Simulation summary

Ni₂TeO₆ in P3̄1m, trigonal by r2SCAN → volume 9.7 Å³ per atom
LiYTe₂ in I4̄2d, tetragonal by HSEsol → theoretical band gap 2.84 eV
Cs₂AgCuO₂ in Fmmm, orthorhombic by r2SCAN → volume 25.8 Å³ per atom
Cs₃GeF₇ in Pm3̄m, cubic by HSE06 → theoretical least direct gap 7.53 eV